Simulation summary

1. Bi2Te3 (dibismuth tritelluride) [C2/m], (001) facet, outermost layer 2 Te, subsurface Bi: r2SCAN+rVV10 computed energy gap at the surface 0.34 eV
2. (100)-oriented InVF4 surface [C2/c], outermost layer a half layer of In, subsurface F: r2SCAN+U computed energy gap at the surface 1.06 eV
3. CsDyMo2O8 [P2/c], (101) surface, ending in O over O and 2 O: DFT (r2SCAN) (remark: 4f levels left out) computed energy gap at the surface 3.65 eV
4. (010)-oriented Dy3InS6 surface [Pnnm], outermost layer Dy, subsurface S and S: DFT (r2SCAN) (remark: 4f levels left out) computed energy gap at the surface 0.62 eV
5. BaPbSi2O6 [Cmcm], (110) surface, ending in Pb over 2 O: DFT (r2SCAN) computed energy gap at the surface 3.09 eV
6. (01-111)-oriented rhombohedral diantimony triselenide surface [R-3m], outermost layer Se (out of SbSe), subsurface Sb (out of SbSe) and Se: r2SCAN+rVV10 computed energy gap at the surface 0.15 eV
7. (40-1)-oriented Cu2WO5 surface [C2/m], outermost layer O (out of 5 O), subsurface CuW0.5 (out of Cu4W2), 1.5 O (out of 5 O), 3.5 O (out of 5 O), Cu3W1.5 (out of Cu4W2), 4 O (out of 5 O) and 5 O: DFT (r2SCAN) computed energy gap at the surface 0.54 eV
8. (100)-oriented RbAuSe surface [Cmcm], outermost layer RbAuSe, subsurface RbAuSe: r2SCAN+rVV10 computed energy gap at the surface 2.10 eV
9. (001)-oriented orthorhombic-I zirconium(IV) oxide surface, outermost layer O, subsurface O and Zr: DFT (r2SCAN) computed energy gap at the surface 3.78 eV
10. (101)-oriented Tl5Te2Cl surface [I4/mcm], outermost layer a half layer of Tl, subsurface Te, Tl, Cl, Tl, Te and 3 Tl: r2SCAN+rVV10 computed energy gap at the surface 0.12 eV
11. BaBiO(BO3) [Pnma], (001) facet, outermost layer Ba, subsurface 2 O: DFT (r2SCAN) computed energy gap at the surface 4.16 eV
12. K4P2S6·4H2O [P21/c], (001) surface, ending in O (out of SO) over S (out of SO) and 2 H: DFT (r2SCAN) computed energy gap at the surface 3.16 eV